At the r2SCAN meta-GGA level, Ba2NbNiO6 in Fm-3m, cubic shows a site magnetic moment (max.) of 1.10 Bohr magnetons, a magnetisation μ_0M of 0.09 T, a spin polarization ratio at the Fermi energy (absolute value) of 100 % and an energy of the lowest non-ferromagnetic order relative to the ferromagnetic state of 6 meV per magnetic atom. At the RPBE level, AcCo2Ge2(001) surface in I4/mmm, tetragonal shows a DFT-RPBE adsorption energy E_ads of C of 2.28 eV. According to RPBE, P2RuTcTh(001) surface in I-4m2, tetragonal (remark: on the Th side of (001), nearest to P and Th) has a RPBE activation energy for N2* dissociation of 0.46 eV, a RPBE energy of the N2 dissociation transition state relative to the gas-phase molecule and clean surface of -0.11 eV and a final-state energy E_FS for N2 dissociation (adjacent fragments, RPBE) of -1.70 eV. According to r2SCAN meta-GGA, In2Ni in I4/mmm, tetragonal has a mass density of 8.20 g/cc, an E_compound − E_competing phases of 2 meV per atom, a cohesive energy of 3.34 eV atom⁻¹ and a D(E_F) of 0.41 per eV per atom.